| formula | system | functional | remark | intrinsic-atomic-orbital (IAO) charge of Y (ground state) [e] |
|---|---|---|---|---|
| amorphous Y2O3 on an amorphous SiO2 substrate | Y atom (bonded to 7 O at 2.29 to 2.55 Å; 3.2 Å into the amorphous Y2O3 from the interface) in a stack | HSE06 hybrid DFT | one small model of the interface | 1.31 |